Calculated properties

## NiRh5Ga4 [P4/mmm]
r2SCAN results
field gradient Vzz (Ni): -3.55 ×10²¹ V/m²
field gradient's asymmetry (Ni): 0.00
quadrupole coupling size (Ni): 13.9 MHz
highest NQR line (Ni): 6.94 MHz

## orthorhombic titanium tritelluride [Cmcm, No. 63]
r2SCAN+rVV10 results
field gradient Vzz (Ti): 0.97 ×10²¹ V/m²
field gradient's asymmetry (Ti): 0.16
quadrupole coupling size (Ti): 5.78 MHz
highest NQR line (Ti): 1.23 MHz

## trigonal Br$_{9}$Cr$_{2}$Cs$_{3}$Na [P-3m1, No. 164]
r2SCAN+U+rVV10 results
field gradient Vzz (Na): -0.37 ×10²¹ V/m²
field gradient's asymmetry (Na): 0.14
quadrupole coupling size (Na): 0.927 MHz
highest NQR line (Na): 0.465 MHz
field gradient Vzz (Cr): -5.38 ×10²¹ V/m²
field gradient's asymmetry (Cr): 0.02

## triclinic C$_{8}$H$_{6}$ClF$_{3}$N$_{2}$O$_{4}$ [P-1, No. 2]
r2SCAN+rVV10 results
field gradient Vzz (Cl): -0.97 ×10²¹ V/m²
field gradient's asymmetry (Cl): 0.66
quadrupole coupling size (Cl): 1.92 MHz
highest NQR line (Cl): 1.03 MHz

## orthorhombic MgS$_{4}$TiY [Imma, No. 74]
r2SCAN results
field gradient Vzz (Y): 2.12 ×10²¹ V/m²
field gradient's asymmetry (Y): 0.65
field gradient Vzz (Mg): 0.46 ×10²¹ V/m²
field gradient's asymmetry (Mg): 0.56
quadrupole coupling size (Mg): 2.22 MHz
highest NQR line (Mg): 0.630 MHz

## hexagonal B$_{2}$Co$_{3}$Tm [P6/mmm, No. 191]
r2SCAN results
field gradient Vzz (Co): 4.58 ×10²¹ V/m²
field gradient's asymmetry (Co): 0.52
quadrupole coupling size (Co): 46.5 MHz
highest NQR line (Co): 9.69 MHz
field gradient Vzz (B): -0.26 ×10²¹ V/m²
field gradient's asymmetry (B): 0.04

## cubic Cu$_{3}$LaNi$_{4}$O$_{12}$ [Im-3, No. 204]
r2SCAN+U results
field gradient Vzz (La): 0.00 ×10²¹ V/m²
field gradient Vzz (Cu): -12.9 ×10²¹ V/m²
field gradient's asymmetry (Cu): 0.15
quadrupole coupling size (Cu): 68.7 MHz
highest NQR line (Cu): 34.5 MHz
field gradient Vzz (Ni): -1.33 ×10²¹ V/m²

## tetragonal Ga$_{6}$Sr [P4/mmm, No. 123]
r2SCAN results
field gradient Vzz (Sr): -0.90 ×10²¹ V/m²
field gradient's asymmetry (Sr): 0.00
quadrupole coupling size (Sr): 6.62 MHz
highest NQR line (Sr): 1.10 MHz

## RbNaPuS3 [P21/m]
r2SCAN+rVV10 results
field gradient Vzz (Rb): -6.75 ×10²¹ V/m²
field gradient's asymmetry (Rb): 0.20
quadrupole coupling size (Rb): 21.8 MHz
highest NQR line (Rb): 11.0 MHz
field gradient Vzz (Na): 0.82 ×10²¹ V/m²
field gradient's asymmetry (Na): 0.31

## orthorhombic RuY$_{2}$Zn$_{2}$ [Immm, No. 71]
r2SCAN results
field gradient Vzz (Y): -2.14 ×10²¹ V/m²
field gradient's asymmetry (Y): 0.47
field gradient Vzz (Ru): -12.5 ×10²¹ V/m²
field gradient's asymmetry (Ru): 0.40
quadrupole coupling size (Ru): 139 MHz
highest NQR line (Ru): 40.5 MHz

## trigonal Ba$_{4}$O$_{9}$Ta$_{2}$ [P-3c1, No. 165]
r2SCAN results
field gradient Vzz (Ta): 8.76 ×10²¹ V/m²
field gradient's asymmetry (Ta): 0.00
quadrupole coupling size (Ta): 671 MHz
highest NQR line (Ta): 144 MHz

## monoclinic Br$_{7}$Hg$_{3}$Rb [C2/m, No. 12]
r2SCAN+rVV10 results
field gradient Vzz (Rb): -5.65 ×10²¹ V/m²
field gradient's asymmetry (Rb): 0.17
quadrupole coupling size (Rb): 18.2 MHz
highest NQR line (Rb): 9.16 MHz

## LaZn3Ti4O12 [Im-3]
r2SCAN+U results
field gradient Vzz (La): 0.00 ×10²¹ V/m²
field gradient Vzz (Zn): 15.3 ×10²¹ V/m²
field gradient's asymmetry (Zn): 0.10
quadrupole coupling size (Zn): 45.1 MHz
highest NQR line (Zn): 13.5 MHz
field gradient Vzz (Ti): -1.99 ×10²¹ V/m²

## triclinic C$_{7}$H$_{3}$NF$_{2}$ [P-1, No. 2]
r2SCAN+rVV10 results
field gradient Vzz (N): -8.17 ×10²¹ V/m²
field gradient's asymmetry (N): 0.21
quadrupole coupling size (N): 4.04 MHz
highest NQR line (N): 3.24 MHz

## orthorhombic AlLuRh [Pnma, No. 62]
r2SCAN results
field gradient Vzz (Lu): 8.13 ×10²¹ V/m²
field gradient's asymmetry (Lu): 0.28
quadrupole coupling size (Lu): 686 MHz
highest NQR line (Lu): 146 MHz
field gradient Vzz (Rh): 8.71 ×10²¹ V/m²
field gradient's asymmetry (Rh): 0.31

## trigonal Br$_{6}$CsInSr [P312, No. 149]
r2SCAN+rVV10 results
field gradient Vzz (Br): 23.9 ×10²¹ V/m²
field gradient's asymmetry (Br): 0.32
quadrupole coupling size (Br): 178 MHz
highest NQR line (Br): 90.8 MHz